{"compound": "LaBiO3", "space_group": "R3c", "method": "HSE06 hybrid DFT", "electronic permittivity": 4.78, "refractive index": 2.19, "birefringence": 0.044, "reflectance below the gap": 0.139, "electronic polarisability [Å³ per formula unit]": 11.4}
{"compound": "iridium(III) bromide", "space_group": "C2/m", "method": "r2SCAN and r2SCAN+rVV10", "electronic permittivity": 5.46, "ionic permittivity": 0.40, "refractive index": 2.34, "birefringence": 0.404, "reflectance below the gap": 0.161, "electronic polarisability [Å³ per formula unit]": 14.9}
{"compound": "MgHgTe2", "space_group": "I-42d", "method": "HSE06 hybrid DFT", "electronic permittivity": 7.20, "refractive index": 2.68, "birefringence": 0.022, "reflectance below the gap": 0.209, "electronic polarisability [Å³ per formula unit]": 21.9}
{"compound": "Ca5F2N4Ti", "space_group": "Amm2", "method": "HSE06 hybrid DFT", "electronic permittivity": 4.25, "refractive index": 2.06, "birefringence": 0.083, "reflectance below the gap": 0.120, "electronic polarisability [Å³ per formula unit]": 23.2}